Pd13Fe3 (P4/mmm) / r2SCAN meta-GGA / bulk modulus: 185 GPa
CsLiSO3·2H2O (Cm), (100) surface / r2SCAN meta-GGA / E_surf: 0.29 J/m^2
Fe2Cd (Fd-3m), (210) surface / r2SCAN meta-GGA / E_surf: 1.58 J/m^2
(101)-oriented In4BaSe7 surface (Pmn2_1) / r2SCAN meta-GGA / E_surf: 0.40 J/m^2
ScAsTe (Pnma) / r2SCAN meta-GGA / modulus of rigidity (G): 47 GPa / tensile modulus: 117 GPa
PbCa (P4/mmm) / r2SCAN+rVV10 / V/N: 28.9 Å³/atom
Ga2Ag2Se3S (C2) / HSE06 hybrid DFT / theoretical band-gap energy: 1.59 eV
V2Se (P4/nmm) / r2SCAN+rVV10 / interlayer sliding barrier: 5.42 meV Å⁻² / interlayer sliding barrier (at the harder gap if there are two): 5.42 meV Å⁻²
NaBiO2 (C2/c) / r2SCAN meta-GGA / modulus of rigidity (G): 25 GPa / tensile modulus: 64 GPa
NiYH3 (Cmcm) / r2SCAN meta-GGA / modulus of rigidity (G): 64 GPa / tensile modulus: 159 GPa
(010)-oriented Ni4GeB surface (C2/c), spin-restricted / r2SCAN meta-GGA / WF: 4.74 eV
TmCrB4 (Pbam) / r2SCAN meta-GGA / V/N: 9.6 Å³/atom
TiSc3O6 (R-3) / r2SCAN meta-GGA (remark: the magnetic order is undecided) / site magnetic moment (max.): 0.67 Bohr magnetons / magnetisation μ0M: 0.10 T / energy of the lowest non-ferromagnetic order relative to the ferromagnetic state: 0.0 meV per magnetic atom
BiInTe (Pnma), (101) surface / r2SCAN+rVV10 / E_surf: 0.51 J/m^2
Co3TlO6 (C2/m) / r2SCAN+U / E_f: -1.09 eV/atom
ZrTi2Ge (Cmcm) / r2SCAN meta-GGA / V/N: 18.1 Å³/atom
Fe11O12 (P-1) / r2SCAN+U, by a search for non-collinear orders / net magnetic moment (non-collinear calculation): 0.00 μB per formula unit
tetragonal iron hemiboride / r2SCAN+DMFT at 600 K with a fixed double counting, paramagnetic / Eg (DMFT, paramagnetic): 0.0 eV; vs experimental value: band gap = 0 eV (a metal, no gap)
(100)-oriented SnPd2Pa surface (Fm-3m) / r2SCAN meta-GGA / WF: 4.13 eV
Co2CaO4 (I4_1/a) / r2SCANh / Eg (r2SCANh): 2.24 eV / Eg,dir − Eg (r2SCANh): 0.10 eV
antifluorite dipotassium monosulfide / diffusion Monte Carlo on cohesion (with LDA's fixed nodes) / cohesive energy E_coh from diffusion quantum Monte Carlo: 2.83 eV/atom; vs experimental value: cohesive energy = 2.89 eV per atom (heats of formation)
ZnK2Te2 (Ibam), gap: G0W0, wavelength: 589, thickness: 500 / r2SCAN+rVV10 with independent particles and G0W0's gap, at long wavelengths / static refractive index in the independent-particle approximation: 2.11 / long-wavelength birefringence in the independent-particle approximation: 0.101
(0001)-oriented Ni2In-type dirubidium sulfide surface / r2SCAN meta-GGA (remark: perhaps lowered by a distortion) / E_surf: 0.22 J/m^2
Ni3Zr2P4 (P-4m2) / r2SCAN meta-GGA / modulus of rigidity (G): 79 GPa / tensile modulus: 207 GPa